DFT results

When the complex formed by magnesium replacing aluminum and interstitial hydrogen in θ-alumina (charge -1, spin 1/2, on the Al site with 6 O at a mean 1.93 Å, about C1 symmetry, nucleus: Mg with 6 O at 1.97 to 2.12 Å, part of the defect, 2.52 Å from the atom with the most spin) is calculated with DD-PBE0 on HSE06 geometries (remark: this charge is never the stable one), the C$_{Q}$(²⁵Mg) is 5.54 MHz and the local spin population from Voronoi analysis is -0.002 electrons.